Simulation summary

| formula | symmetry | system | functional | remark | result |
|---|---|---|---|---|---|
| H loss from cyclo[CCH2CH2CH(O)CHCH2CH2CH]* to the surface, giving cyclo[CCH(O)CH2CH2CCHCH2CH2]* + H*, on Rh(111) | - | - | harmonic transition-state theory on RPBE//rev-vdW-DF2 | - | log10 k_fwd (s⁻¹) at 200 °C 11.2; log10 k_fwd (s⁻¹) at 300 °C 11.5; log10 k_fwd (s⁻¹) at 400 °C 11.8; log10 of the backward rate constant in site⁻¹ s⁻¹ at 300 °C and unit coverages 8.0 |
| wurtzite GaN | P63mc | Ga on N's site, net spin 3 μB at charge +1 and 2 μB at charge 0 | DD-r²SCAN | - | transition level ε(+/0) measured from the VBM 2.35 eV; transition level ε(+/0) measured down from the CBM 1.34 eV |
| Pd2LuGe | Pnma, #62 | r2SCAN-relaxed structure, c < b < a | PBEsol + Boltzmann transport with a constant mean free path | the same calculation in r2SCAN missed its lab check | weak-field ordinary Hall coefficient at 295 K with the magnetic field along the a axis -2.31 ×10⁻¹⁰ m³/C; low-field Hall coefficient R0 for H ∥ b at T = 295 K -2.95 ×10⁻¹⁰ m³/C; ordinary Hall resistivity per unit field ρH/B at 295 K for weak B along c (negative for electron-like conduction) -10.4 ×10⁻¹⁰ m³/C; ordinary ⟨RH⟩ (295 K, B → 0, orientation average) -5.23 ×10⁻¹⁰ m³/C |
| β-Si3N4 | P63/m | O on N's site next to a vacancy of N, in the lowest form on its migration path | r2SCAN | a rival form or path lies close; the pair may not be bound; not checked against measurements | relaxation volume for q = +2, EF at the VBM -2.0 Å^3; relaxation volume of the defect with charge +2, electron chemical potential at the CBM 2.6 Å^3 |
| F in an interstitial site at the commensurate B20 CoSi(001)/TiN(111) interface with Ti termination on the TiN side | - | 1.15 nm² of interface per solute atom, surface cell ratio 6:15, relative rotation 0°, residual TiN strain 1.5% / -2.4% | r2SCAN | not checked against measurements; an idealized interface, with no sites tried inside the TiN; may not be fully relaxed; the host has moments that may be an artifact; the interface was relaxed in a higher electronic state; the conductor would break within itself first | EFS^seg, bulk CoSi interstitial site to CoSi fracture surface (negative if bound) -6.44 eV |
| neutral C atom interacting with a neutral Ni atom in vacuum | - | lowest-lying electronic state obtained | scalar-relativistic r²SCAN | - | HOMO eigenvalue at an interatomic distance of 0.1 Å -6.37 eV; HOMO eigenvalue at an interatomic distance of 0.125 Å -6.34 eV; HOMO eigenvalue at an interatomic distance of 0.15 Å -6.42 eV; HOMO eigenvalue at an interatomic distance of 0.2 Å -6.12 eV; HOMO eigenvalue at an interatomic distance of 0.25 Å -6.01 eV; HOMO eigenvalue at an interatomic distance of 0.3 Å -6.08 eV |
| (001)-oriented SrTiO3/BaZrO3 perovskite superlattice | - | 3 and 1 cation planes in turn, stress-free, space group Pc, pseudocubic axes a ≤ b, single domain at 0 K and fixed strain | r²SCAN+rVV10 with PBEsol's Born charges and ε∞ | this method missed its lab check; the cell is polar, so this may be a frozen ferroelectric's response; omits the quantum motion that keeps real SrTiO3 non-polar | out-of-plane dielectric constant between fields of ±1 MV/cm 80.3; polarization induced by 1 MV/cm (normal to the layers, in the stiffer sense) 6.48 μC/cm²; energy density stored at 1 MV/cm (normal to the layers, in the stiffer sense) 3.12 J/cm³; polarization induced by 1 MV/cm (normal to the layers, in the softer sense) 7.57 μC/cm²; energy density stored at 1 MV/cm (normal to the layers, in the softer sense) 3.81 J/cm³ |
| RuAl | Pm-3m | free-standing 2.95 nm thick (110) film, 14 atomic layers | PBEsol + non-self-consistent spin-orbit coupling on rescaled r²SCAN geometries | functionals differ widely on its moments | g(EF), electronic density of states per atom at the Fermi level 0.810 states/(eV atom) |
| monoclinic HfO2 | P21/c | interstitial C, charge -1, spin 1/2, about C1 symmetry, nucleus: O with 1 C at 1.43 Å and 3 Hf at 2.10 to 2.28 Å, 1.43 Å from the atom with the most spin | r²SCAN on HSE06 geometries | this charge is never the stable one | ¹⁷O quadrupole coupling constant -5.06 MHz; spin density integrated over the atom's Voronoi cell 0.137 electrons |
| amorphous oxide with a metal composition of In:Ga:Zn = 1:1:2 | - | Zn atom (bonded to 6 O; 3.91 Å from the defect) at an O vacancy holding one H (charge -1; as H on metal; the missing O was bonded to 1 In and 2 Zn; nearest metals Zn at 1.6 Å, Zn at 1.9 Å, In at 2.0 Å, Zn at 3.0 Å and Zn at 3.1 Å) | HSE06 on r²SCAN geometries | such values missed their lab check; a learned potential made the glass; it may ionize in a larger cell; metals trap two of the electrons, and in HSE06 such forms are almost never as stable as charge +1 | zinc-67 quadrupolar coupling C_Q -16.9 MHz |
| gaseous Se(SiH3)2 | - | name: bis(silyl)selenium | ωB97X-D3(BJ) | - | centre-to-ligand Se–Si distance 2.265 Å; angle subtended at Se by two Si atoms 92 degrees |
| an extra O atom in amorphous W4N | - | mean over cells | r2SCAN | not checked against measurements; the glass itself settled at a site, which makes this unsure; a most stable site has a host atom moved to another place, and a lower one may have been missed; a learned potential made the glass | zero-point correction to the solution energy at the most stable site (from triplet O2 gas) 0.04 eV; zero-point correction to the activation energy of diffusion -0.02 eV |